First-principles data

crystal & symmetry & case & functional & remark & result \\
\hline
Tl2ZrBr6(110) slab & C2/m & thickness t = 11.9 Å & HSE06 & doubtful: the cells may differ in a second way, such as a distortion that only some of them made, so their differences needn't come from the stated change & distance between the film's outermost nuclei 9.316 Å \\
LaY5Al4(110) slab & P4/mmm & thickness t = 7.5 Å & r2SCAN & doubtful: the cell's symmetry or starting geometry may have kept it from a lower structure & distance between the film's outermost nuclei 5.361 Å \\
SrGaSiH(11-20) slab & P3m1 & thickness t = 6.2 Å & r2SCAN & - & distance between the film's outermost nuclei 6.471 Å \\
Y2SSeH2(11-20) slab & P-3m1 & thickness t = 3.8 Å & HSE06 & - & distance between the film's outermost nuclei 2.507 Å; shortest distance between two atoms 2.124 Å \\
HoAu2(001) slab & I4/mmm & thickness t = 4.5 Å & PBEsol & - & distance between the film's outermost nuclei 3.063 Å \\
RbMgAgTe2(100) slab & I-4m2 & thickness t = 9.0 Å & HSE06 & doubtful: the cells may differ in a second way, such as a distortion that only some of them made, so their differences needn't come from the stated change & distance between the film's outermost nuclei 10.28 Å \\
Na3H2I(100) slab & Immm & thickness t = 8.6 Å & HSE06 & - & distance between the film's outermost nuclei 6.689 Å; shortest distance between two atoms 2.231 Å \\
fluorite-type NpH2(111) slab & - & thickness t = 11.8 Å & PBEsol & not the ground state & distance between the film's outermost nuclei 10.64 Å; shortest distance between two atoms 2.179 Å \\
Ba2Pt2Al(10-10) slab & R-3m & thickness t = 5.0 Å & PBEsol & doubtful: the cells may differ in a second way, such as a distortion that only some of them made, so their differences needn't come from the stated change & distance between the film's outermost nuclei 4.770 Å \\
heterogenite-3R (HCoO2) & - & (10-10) face, thickness t = 6.6 Å & r2SCAN & - & distance between the film's outermost nuclei 6.086 Å; shortest distance between two atoms 0.973 Å \\
CsH(10-10) slab & P6_3/mmc & thickness t = 18.6 Å & HSE06 & - & distance between the film's outermost nuclei 17.28 Å; shortest distance between two atoms 3.017 Å \\
TiTa(100) slab & Cmmm & thickness t = 6.9 Å & r2SCAN & doubtful: the cells may differ in a second way, such as a distortion that only some of them made, so their differences needn't come from the stated change & distance between the film's outermost nuclei 4.600 Å \\